Simulation summary

| formula | symmetry | case | theory | remark | result |
|---|---|---|---|---|---|
| TaMn4Al3 | P4/mmm | Ti substituting for Ta, 1 in 4 | PBEsol | - | density of states within about 0.4 eV of the Fermi level 0.855 states/eV per atom; spin polarisation near the Fermi level -67.17 %; net spin moment of the cell 23.16 μB; largest spin moment on one atom 1.949 μB |
| monoclinic Y5Ga2Ge2 | Cm, no. 8 | - | optB88-vdW | - | density of states within about 0.4 eV of the Fermi level 0.715 states/eV per atom |
| cubic MgRuIrGe | F-43m, no. 216 | neutral Ge vacancy, cell size N_atoms = 32 | r²SCAN | - | density of states within about 0.4 eV of the Fermi level 0.659 states/eV per atom |
| tetragonal MgAg5Bi2Se8 | I-4m2, no. 119 | far configuration | SG4 | - | density of states within about 0.4 eV of the Fermi level 0.528 states/eV per atom |
| 2H-tantalum diselenide | P63/mmc, no. 194 | Te incorporated on the Ta sublattice, 1-in-8 replacement | HSE06+D3(BJ) | doubtful: this method may have relaxed the cell to another structure than the given one | density of states within about 0.4 eV of the Fermi level 0.320 states/eV per atom |
| TiCu3S4 | P-43m | - | SOGGA | - | density of states within about 0.4 eV of the Fermi level 0.688 states/eV per atom |
| orthorhombic CuNiIrS4 | Imma, no. 74 | Al incorporated on the Ir sublattice, 1-in-4 replacement | r²SCAN | - | density of states within about 0.4 eV of the Fermi level 0.422 states/eV per atom |
| orthorhombic Y3C | Immm, no. 71 | - | PBEsol | doubtful: it relaxed to a cell whose proportions differ from the given one's by over 8% | density of states within about 0.4 eV of the Fermi level 1.150 states/eV per atom; shear modulus (Hill average) 36.48 GPa; Young's modulus (Hill average) 90.50 GPa; Poisson's ratio (Hill average) 0.240; longitudinal speed of sound in a polycrystal 4.769 km/s; transverse speed of sound in a polycrystal 2.787 km/s |